## gas-phase protolysis Pt(MeCp)(CH3)3 + HCOOH → Pt(HCOO)(CH3)3 + MeCpH, MeCpH: 1-methylcyclopentadiene
transition-state theory with Eckart tunneling on PBE0-D3(BJ)//ωB97X-D3(BJ) results
remark: the same calculation in ωB97M-V missed its lab check on rates
log10 of the high-pressure-limit rate constant (cm³ molecule⁻¹ s⁻¹) at 100 °C: -24.2
log10 of the high-pressure-limit rate constant (cm³ molecule⁻¹ s⁻¹) at 200 °C: -22.3
log10 of the high-pressure-limit rate constant (cm³ molecule⁻¹ s⁻¹) at 300 °C: -21.1
log10 of the high-pressure-limit rate constant (cm³ molecule⁻¹ s⁻¹) at 400 °C: -20.2

## gas-phase reaction HCl + Si(OSiH3)3 → H + SiCl(OSiH3)3, second reactant: a molecular model of an E′ centre, which is a threefold Si with an unpaired electron; surface modeled: silica
transition-state theory with Eckart tunneling on ωB97M-V//ωB97X-D3(BJ) results
remark: not checked against measurements
log10 of the high-pressure-limit rate constant (cm³ molecule⁻¹ s⁻¹) at 100 °C: -18.8
log10 of the high-pressure-limit rate constant (cm³ molecule⁻¹ s⁻¹) at 200 °C: -17.6
log10 of the high-pressure-limit rate constant (cm³ molecule⁻¹ s⁻¹) at 300 °C: -16.7
log10 of the high-pressure-limit rate constant (cm³ molecule⁻¹ s⁻¹) at 400 °C: -16.1

## the gas-phase ligand exchange TiF4 + SiH2I2 → TiF3I + SiH2FI
transition-state theory with Eckart tunneling on PW6B95-D3(BJ)//ωB97X-D3(BJ) results
remark: not checked against measurements
log10 of the high-pressure-limit rate constant (cm³ molecule⁻¹ s⁻¹) at 100 °C: -22.9
log10 of the high-pressure-limit rate constant (cm³ molecule⁻¹ s⁻¹) at 200 °C: -21.1
log10 of the high-pressure-limit rate constant (cm³ molecule⁻¹ s⁻¹) at 300 °C: -19.9
log10 of the high-pressure-limit rate constant (cm³ molecule⁻¹ s⁻¹) at 400 °C: -19.0

## exchange reaction MoOF4(g) + AlH3(g) → MoH(O)F3(g) + AlH2F(g)
transition-state theory with Eckart tunneling on CCSD(T)//ωB97X-D3(BJ) results
remark: not checked against measurements; in ωB97M-V at 300 °C it's limited by collisions, so only an upper bound; overstated, as the saddle lies below the reactants; the pair may be trapped as a complex; its basis overbinds saddles with such heavy atoms, so the barrier is probably too low
log10 of the high-pressure-limit rate constant (cm³ molecule⁻¹ s⁻¹) at 100 °C: -9.4
log10 of the high-pressure-limit rate constant (cm³ molecule⁻¹ s⁻¹) at 200 °C: -9.3
log10 of the high-pressure-limit rate constant (cm³ molecule⁻¹ s⁻¹) at 300 °C: -9.3
log10 of the high-pressure-limit rate constant (cm³ molecule⁻¹ s⁻¹) at 400 °C: -9.2

## exchange reaction Rh(CH2CHCH2)3(g) + BH3(g) → RhH(CH2CHCH2)2(g) + BH2CH2CHCH2(g)
transition-state theory with Eckart tunneling on r²SCAN-D4//ωB97X-D3(BJ) results
remark: not checked against measurements; a lower saddle may exist; overstated, as the saddle lies below the reactants
log10 of the high-pressure-limit rate constant (cm³ molecule⁻¹ s⁻¹) at 100 °C: -14.8
log10 of the high-pressure-limit rate constant (cm³ molecule⁻¹ s⁻¹) at 200 °C: -14.6
log10 of the high-pressure-limit rate constant (cm³ molecule⁻¹ s⁻¹) at 300 °C: -14.5
log10 of the high-pressure-limit rate constant (cm³ molecule⁻¹ s⁻¹) at 400 °C: -14.4

## gas-phase ligand exchange Si(CH3)3(N(CH3)2) + Si2H6 → SiH(CH3)3 + CH3N(CH3)SiH2SiH3
transition-state theory with Eckart tunneling on r²SCAN-D4//ωB97X-D3(BJ) results
remark: not checked against measurements
log10 of the high-pressure-limit rate constant (cm³ molecule⁻¹ s⁻¹) at 100 °C: -32.3
log10 of the high-pressure-limit rate constant (cm³ molecule⁻¹ s⁻¹) at 200 °C: -28.8
log10 of the high-pressure-limit rate constant (cm³ molecule⁻¹ s⁻¹) at 300 °C: -26.5
log10 of the high-pressure-limit rate constant (cm³ molecule⁻¹ s⁻¹) at 400 °C: -24.9

## gas-phase silylation Ru(C2H5)Cp(CO)2 + SiH4 → Ru(C2H5)(SiH3)(CO)2 + CpH
transition-state theory with Eckart tunneling on r²SCAN-D4//ωB97X-D3(BJ) results
remark: not checked against measurements
log10 of the high-pressure-limit rate constant (cm³ molecule⁻¹ s⁻¹) at 100 °C: -37.3
log10 of the high-pressure-limit rate constant (cm³ molecule⁻¹ s⁻¹) at 200 °C: -32.3
log10 of the high-pressure-limit rate constant (cm³ molecule⁻¹ s⁻¹) at 300 °C: -29.0
log10 of the high-pressure-limit rate constant (cm³ molecule⁻¹ s⁻¹) at 400 °C: -26.6

## exchange reaction WF6(g) + AlCl3(g) → WClF5(g) + AlCl2F(g)
transition-state theory with Eckart tunneling on ωB97M-V//ωB97X-D3(BJ) results
remark: not checked against measurements; a lower saddle may exist
log10 of the high-pressure-limit rate constant (cm³ molecule⁻¹ s⁻¹) at 100 °C: -20.4
log10 of the high-pressure-limit rate constant (cm³ molecule⁻¹ s⁻¹) at 200 °C: -19.3
log10 of the high-pressure-limit rate constant (cm³ molecule⁻¹ s⁻¹) at 300 °C: -18.5
log10 of the high-pressure-limit rate constant (cm³ molecule⁻¹ s⁻¹) at 400 °C: -17.9

## gas-phase silylation Si(CH3)3(N(CH3)2) + Si2H6 → CH3N(CH3)Si(CH3)2SiH3 + SiH3CH3
transition-state theory with Eckart tunneling on ωB97M-V//ωB97X-D3(BJ) results
remark: not checked against measurements
log10 of the high-pressure-limit rate constant (cm³ molecule⁻¹ s⁻¹) at 100 °C: -62.8
log10 of the high-pressure-limit rate constant (cm³ molecule⁻¹ s⁻¹) at 200 °C: -52.9
log10 of the high-pressure-limit rate constant (cm³ molecule⁻¹ s⁻¹) at 300 °C: -46.4
log10 of the high-pressure-limit rate constant (cm³ molecule⁻¹ s⁻¹) at 400 °C: -41.8

## the gas-phase protolysis AlF3 + HCl → AlClF2 + HF
transition-state theory with Eckart tunneling on PW6B95-D3(BJ)//ωB97X-D3(BJ) results
remark: the same calculation in ωB97M-V missed its lab check on rates; in ωB97M-V at 300 °C it's limited by the products' separation, so only an upper bound; overstated, as the saddle lies below the reactants
log10 of the high-pressure-limit rate constant (cm³ molecule⁻¹ s⁻¹) at 100 °C: -12.1
log10 of the high-pressure-limit rate constant (cm³ molecule⁻¹ s⁻¹) at 200 °C: -11.4
log10 of the high-pressure-limit rate constant (cm³ molecule⁻¹ s⁻¹) at 300 °C: -11.2
log10 of the high-pressure-limit rate constant (cm³ molecule⁻¹ s⁻¹) at 400 °C: -11.2

## the gas-phase ligand exchange WOCl4 + SiH2Cl2 → WH(O)Cl3 + SiHCl3
transition-state theory with Eckart tunneling on CCSD(T)//ωB97X-D3(BJ) results
remark: not checked against measurements; its basis overbinds saddles with such heavy atoms, so the barrier is probably too low
log10 of the high-pressure-limit rate constant (cm³ molecule⁻¹ s⁻¹) at 100 °C: -25.9
log10 of the high-pressure-limit rate constant (cm³ molecule⁻¹ s⁻¹) at 200 °C: -23.7
log10 of the high-pressure-limit rate constant (cm³ molecule⁻¹ s⁻¹) at 300 °C: -22.2
log10 of the high-pressure-limit rate constant (cm³ molecule⁻¹ s⁻¹) at 400 °C: -21.1

## vapor-phase oxidative addition (OA) step RhCl(CO)2 + CH3OH → RhH(CH3O)Cl(CO)2
transition-state theory with Eckart tunneling on PW6B95-D3(BJ)//ωB97X-D3(BJ) results
remark: the same calculation in ωB97M-V missed its lab check on rates; may be far slower at low pressure
log10 of the high-pressure-limit rate constant (cm³ molecule⁻¹ s⁻¹) at 100 °C: -25.9
log10 of the high-pressure-limit rate constant (cm³ molecule⁻¹ s⁻¹) at 200 °C: -23.6
log10 of the high-pressure-limit rate constant (cm³ molecule⁻¹ s⁻¹) at 300 °C: -22.0
log10 of the high-pressure-limit rate constant (cm³ molecule⁻¹ s⁻¹) at 400 °C: -20.8

## exchange reaction NiCl2(g) + Si2H6(g) → NiHCl(g) + SiH3SiH2Cl(g)
transition-state theory with Eckart tunneling on PW6B95-D3(BJ)//ωB97X-D3(BJ) results
remark: not checked against measurements
log10 of the high-pressure-limit rate constant (cm³ molecule⁻¹ s⁻¹) at 100 °C: -18.1
log10 of the high-pressure-limit rate constant (cm³ molecule⁻¹ s⁻¹) at 200 °C: -17.1
log10 of the high-pressure-limit rate constant (cm³ molecule⁻¹ s⁻¹) at 300 °C: -16.5
log10 of the high-pressure-limit rate constant (cm³ molecule⁻¹ s⁻¹) at 400 °C: -16.0

## the gas-phase protolysis BF3 + HCl → BClF2 + HF
transition-state theory with Eckart tunneling on ωB97M-V//ωB97X-D3(BJ) results
remark: this method missed its lab check on rates
log10 of the high-pressure-limit rate constant (cm³ molecule⁻¹ s⁻¹) at 100 °C: -28.4
log10 of the high-pressure-limit rate constant (cm³ molecule⁻¹ s⁻¹) at 200 °C: -25.1
log10 of the high-pressure-limit rate constant (cm³ molecule⁻¹ s⁻¹) at 300 °C: -22.9
log10 of the high-pressure-limit rate constant (cm³ molecule⁻¹ s⁻¹) at 400 °C: -21.3

## exchange reaction TaF5(g) + SiH2Cl2(g) → TaHF4(g) + SiHCl2F(g)
transition-state theory with Eckart tunneling on r²SCAN-D4//ωB97X-D3(BJ) results
remark: not checked against measurements
log10 of the high-pressure-limit rate constant (cm³ molecule⁻¹ s⁻¹) at 100 °C: -23.3
log10 of the high-pressure-limit rate constant (cm³ molecule⁻¹ s⁻¹) at 200 °C: -21.5
log10 of the high-pressure-limit rate constant (cm³ molecule⁻¹ s⁻¹) at 300 °C: -20.3
log10 of the high-pressure-limit rate constant (cm³ molecule⁻¹ s⁻¹) at 400 °C: -19.5

## gas-phase reaction Al(CH3CH(CH3)O)(CH3)2 + SiH3NHSiH3 → Al(N(SiH3)2)(CH3)2 + CH3CH(CH3)OH, second reactant: a molecular model of an imide bridge; surface modeled: silicon nitride
transition-state theory with Eckart tunneling on r²SCAN-D4//ωB97X-D3(BJ) results
remark: not checked against measurements; overstated, as the saddle lies below the reactants
log10 of the high-pressure-limit rate constant (cm³ molecule⁻¹ s⁻¹) at 100 °C: -14.5
log10 of the high-pressure-limit rate constant (cm³ molecule⁻¹ s⁻¹) at 200 °C: -13.5
log10 of the high-pressure-limit rate constant (cm³ molecule⁻¹ s⁻¹) at 300 °C: -13.4
log10 of the high-pressure-limit rate constant (cm³ molecule⁻¹ s⁻¹) at 400 °C: -13.7

## gas-phase reaction NH3 + SiH(OSiH3)3 → H2 + Si(NH2)(OSiH3)3, second reactant: a molecular model of a hydride; surface modeled: silica
transition-state theory with Eckart tunneling on ωB97M-V//ωB97X-D3(BJ) results
remark: not checked against measurements
log10 of the high-pressure-limit rate constant (cm³ molecule⁻¹ s⁻¹) at 100 °C: -33.8
log10 of the high-pressure-limit rate constant (cm³ molecule⁻¹ s⁻¹) at 200 °C: -29.6
log10 of the high-pressure-limit rate constant (cm³ molecule⁻¹ s⁻¹) at 300 °C: -26.8
log10 of the high-pressure-limit rate constant (cm³ molecule⁻¹ s⁻¹) at 400 °C: -24.8

## bimolecular gas-phase abstraction step CH3 + MoO2F2 → CH3F + MoO2F
transition-state theory with Eckart tunneling on ωB97M-V//ωB97X-D3(BJ) results
remark: not checked against measurements
log10 of the high-pressure-limit rate constant (cm³ molecule⁻¹ s⁻¹) at 100 °C: -27.7
log10 of the high-pressure-limit rate constant (cm³ molecule⁻¹ s⁻¹) at 200 °C: -24.6
log10 of the high-pressure-limit rate constant (cm³ molecule⁻¹ s⁻¹) at 300 °C: -22.5
log10 of the high-pressure-limit rate constant (cm³ molecule⁻¹ s⁻¹) at 400 °C: -21.0

## homogeneous gas-phase silylation step TaI5 + SiH4 → Ta(SiH3)I4 + HI
transition-state theory with Eckart tunneling on ωB97M-V//ωB97X-D3(BJ) results
remark: not checked against measurements
log10 of the high-pressure-limit rate constant (cm³ molecule⁻¹ s⁻¹) at 100 °C: -28.6
log10 of the high-pressure-limit rate constant (cm³ molecule⁻¹ s⁻¹) at 200 °C: -25.3
log10 of the high-pressure-limit rate constant (cm³ molecule⁻¹ s⁻¹) at 300 °C: -23.2
log10 of the high-pressure-limit rate constant (cm³ molecule⁻¹ s⁻¹) at 400 °C: -21.6

## exchange reaction AlH(CH3)2(g) + SiCl4(g) → AlH(CH3)Cl(g) + SiCl3CH3(g)
transition-state theory with Eckart tunneling on ωB97M-V//ωB97X-D3(BJ) results
remark: not checked against measurements
log10 of the high-pressure-limit rate constant (cm³ molecule⁻¹ s⁻¹) at 100 °C: -26.8
log10 of the high-pressure-limit rate constant (cm³ molecule⁻¹ s⁻¹) at 200 °C: -24.3
log10 of the high-pressure-limit rate constant (cm³ molecule⁻¹ s⁻¹) at 300 °C: -22.7
log10 of the high-pressure-limit rate constant (cm³ molecule⁻¹ s⁻¹) at 400 °C: -21.5

## the gas-phase silylation MoO2(acac)2 + Si2H6 → MoO2(SiH3)(acac) + SiH3OC(CH3)(CHC(CH3)(O)), acac: acetylacetonate
transition-state theory with Eckart tunneling on PBE0-D3(BJ)//ωB97X-D3(BJ) results
remark: not checked against measurements; part of the path wasn't followed, so the barrier may be higher
log10 of the high-pressure-limit rate constant (cm³ molecule⁻¹ s⁻¹) at 100 °C: -39.3
log10 of the high-pressure-limit rate constant (cm³ molecule⁻¹ s⁻¹) at 200 °C: -34.3
log10 of the high-pressure-limit rate constant (cm³ molecule⁻¹ s⁻¹) at 300 °C: -31.0
log10 of the high-pressure-limit rate constant (cm³ molecule⁻¹ s⁻¹) at 400 °C: -28.7

## bimolecular gas-phase abstraction step NH2 + AlH(CH3)2 → NH3 + AlH(CH2)(CH3)
transition-state theory with Eckart tunneling on CCSD(T)//ωB97X-D3(BJ) results
remark: this method's rates of abstraction were about tenfold off measurements; overstated, as the saddle lies below the reactants
log10 of the high-pressure-limit rate constant (cm³ molecule⁻¹ s⁻¹) at 100 °C: -10.1
log10 of the high-pressure-limit rate constant (cm³ molecule⁻¹ s⁻¹) at 200 °C: -10.8
log10 of the high-pressure-limit rate constant (cm³ molecule⁻¹ s⁻¹) at 300 °C: -11.1
log10 of the high-pressure-limit rate constant (cm³ molecule⁻¹ s⁻¹) at 400 °C: -11.4

## gas-phase conversion of WF6 to WClF5 via protonolysis by HCl with release of HF
transition-state theory with Eckart tunneling on ωB97M-V//ωB97X-D3(BJ) results
remark: this method missed its lab check on rates; part of the path wasn't followed, so the barrier may be higher
log10 of the high-pressure-limit rate constant (cm³ molecule⁻¹ s⁻¹) at 100 °C: -28.0
log10 of the high-pressure-limit rate constant (cm³ molecule⁻¹ s⁻¹) at 200 °C: -24.7
log10 of the high-pressure-limit rate constant (cm³ molecule⁻¹ s⁻¹) at 300 °C: -22.6
log10 of the high-pressure-limit rate constant (cm³ molecule⁻¹ s⁻¹) at 400 °C: -21.1

## gas-phase reaction MoOF4 + Si(CH3)(OSiH3)3 → MoO(CH3)F3 + SiF(OSiH3)3, second reactant: a molecular model of a methyl; surface modeled: a low-k organosilicate
transition-state theory with Eckart tunneling on PBE0-D3(BJ)//ωB97X-D3(BJ) (ωB97X-V for some structures) results
remark: not checked against measurements; another of the model's groups binds in the highest saddle, which may lie too low
log10 of the high-pressure-limit rate constant (cm³ molecule⁻¹ s⁻¹) at 100 °C: -38.1
log10 of the high-pressure-limit rate constant (cm³ molecule⁻¹ s⁻¹) at 200 °C: -33.4
log10 of the high-pressure-limit rate constant (cm³ molecule⁻¹ s⁻¹) at 300 °C: -30.3
log10 of the high-pressure-limit rate constant (cm³ molecule⁻¹ s⁻¹) at 400 °C: -28.1

## vapor-phase oxidative addition (OA) step CuCl + NH3 → CuH(NH2)Cl
transition-state theory with Eckart tunneling on r²SCAN-D4//ωB97X-D3(BJ) results
remark: the same calculation in ωB97M-V missed its lab check on rates; needs a change of spin, so may be far slower; may be far slower at low pressure; the pair may be trapped as a complex; a path in another spin may be far faster
log10 of the high-pressure rate constant k∞ (cm³ molecule⁻¹ s⁻¹) on the triplet potential energy surface at T = 100 °C: -38.5
log10 of the high-pressure rate constant k∞ (cm³ molecule⁻¹ s⁻¹) on the triplet potential energy surface at T = 200 °C: -33.1
log10 of the high-pressure rate constant k∞ (cm³ molecule⁻¹ s⁻¹) on the triplet potential energy surface at T = 300 °C: -29.3
log10 of the high-pressure rate constant k∞ (cm³ molecule⁻¹ s⁻¹) on the triplet potential energy surface at T = 400 °C: -26.7

## exchange reaction RuF5(g) + Si2H6(g) → RuHF4(g) + SiH3SiH2F(g)
transition-state theory with Eckart tunneling on r²SCAN-D4//ωB97X-D3(BJ) results
remark: not checked against measurements; in ωB97M-V at 300 °C it's limited by collisions, so only an upper bound; overstated, as the saddle lies below the reactants
log10 of the high-pressure-limit rate constant (cm³ molecule⁻¹ s⁻¹) at 100 °C: -9.5
log10 of the high-pressure-limit rate constant (cm³ molecule⁻¹ s⁻¹) at 200 °C: -9.5
log10 of the high-pressure-limit rate constant (cm³ molecule⁻¹ s⁻¹) at 300 °C: -9.7
log10 of the high-pressure-limit rate constant (cm³ molecule⁻¹ s⁻¹) at 400 °C: -10.1

## gas-phase oxidative addition Ru(tmm)(CO)2 + SiH2Cl2 → Ru(SiH2Cl)(tmm)Cl(CO)2, tmm: trimethylenemethane
transition-state theory with Eckart tunneling on PW6B95-D3(BJ)//ωB97X-D3(BJ) results
remark: the same calculation in ωB97M-V missed its lab check on rates; overstated, as the saddle lies below the reactants; may be far slower at low pressure; the pair may be trapped as a complex
log10 of the high-pressure-limit rate constant (cm³ molecule⁻¹ s⁻¹) at 100 °C: -14.0
log10 of the high-pressure-limit rate constant (cm³ molecule⁻¹ s⁻¹) at 200 °C: -14.4
log10 of the high-pressure-limit rate constant (cm³ molecule⁻¹ s⁻¹) at 300 °C: -14.6
log10 of the high-pressure-limit rate constant (cm³ molecule⁻¹ s⁻¹) at 400 °C: -14.8

## exchange reaction TiF4(g) + Zn(C2H5)2(g) → Ti(C2H5)F3(g) + Zn(C2H5)F(g)
transition-state theory with Eckart tunneling on PW6B95-D3(BJ)//ωB97X-D3(BJ) results
remark: not checked against measurements
log10 of the high-pressure-limit rate constant (cm³ molecule⁻¹ s⁻¹) at 100 °C: -17.2
log10 of the high-pressure-limit rate constant (cm³ molecule⁻¹ s⁻¹) at 200 °C: -16.6
log10 of the high-pressure-limit rate constant (cm³ molecule⁻¹ s⁻¹) at 300 °C: -16.3
log10 of the high-pressure-limit rate constant (cm³ molecule⁻¹ s⁻¹) at 400 °C: -16.1

## gas-phase abstraction Ru(EtCp)2 + OH → Ru(cyclo[C(CH2CH2)CHCHCHCH])(EtCp) + H2O
transition-state theory with Eckart tunneling on r²SCAN-D4//ωB97X-D3(BJ) results
remark: not checked against measurements
log10 of the high-pressure-limit rate constant (cm³ molecule⁻¹ s⁻¹) at 100 °C: -9.6
log10 of the high-pressure-limit rate constant (cm³ molecule⁻¹ s⁻¹) at 200 °C: -10.1
log10 of the high-pressure-limit rate constant (cm³ molecule⁻¹ s⁻¹) at 300 °C: -10.6
log10 of the high-pressure-limit rate constant (cm³ molecule⁻¹ s⁻¹) at 400 °C: -10.9

## gas-phase ligand exchange Ni(acac)2 + BH3 → NiH(acac) + BH2OC(CH3)(CHC(CH3)(O)), acac: acetylacetonate
transition-state theory with Eckart tunneling on PBE0-D3(BJ)//ωB97X-D3(BJ) results
remark: not checked against measurements; a ground state's spin is unsure
log10 of the high-pressure-limit rate constant (cm³ molecule⁻¹ s⁻¹) at 100 °C: -17.6
log10 of the high-pressure-limit rate constant (cm³ molecule⁻¹ s⁻¹) at 200 °C: -16.8
log10 of the high-pressure-limit rate constant (cm³ molecule⁻¹ s⁻¹) at 300 °C: -16.2
log10 of the high-pressure-limit rate constant (cm³ molecule⁻¹ s⁻¹) at 400 °C: -15.8

## gas-phase reaction HfI4 + SiH3NHSiH3 → Hf(N(SiH3)2)I3 + HI, second reactant: a molecular model of an imide bridge; surface modeled: silicon nitride
transition-state theory with Eckart tunneling on ωB97M-V//ωB97X-D3(BJ) results
remark: not checked against measurements; another of the model's groups binds in the highest saddle, which may lie too low
log10 of the high-pressure-limit rate constant (cm³ molecule⁻¹ s⁻¹) at 100 °C: -24.2
log10 of the high-pressure-limit rate constant (cm³ molecule⁻¹ s⁻¹) at 200 °C: -22.3
log10 of the high-pressure-limit rate constant (cm³ molecule⁻¹ s⁻¹) at 300 °C: -21.0
log10 of the high-pressure-limit rate constant (cm³ molecule⁻¹ s⁻¹) at 400 °C: -20.1

## oxo-transfer reaction WOCl4 + CO → WCl4 + CO2 in the gas phase
transition-state theory with Eckart tunneling on PBE0-D3(BJ)//ωB97X-D3(BJ) results
remark: the same calculation in ωB97M-V missed its lab check on rates; part of the path wasn't followed, so the barrier may be higher; needs a change of spin, so may be far slower; a far lower saddle may exist; strong spin-orbit coupling is left out
log10 of the high-pressure rate constant k∞ (cm³ molecule⁻¹ s⁻¹) on the singlet potential energy surface at T = 100 °C: -32.3
log10 of the high-pressure rate constant k∞ (cm³ molecule⁻¹ s⁻¹) on the singlet potential energy surface at T = 200 °C: -28.4
log10 of the high-pressure rate constant k∞ (cm³ molecule⁻¹ s⁻¹) on the singlet potential energy surface at T = 300 °C: -25.7
log10 of the high-pressure rate constant k∞ (cm³ molecule⁻¹ s⁻¹) on the singlet potential energy surface at T = 400 °C: -23.9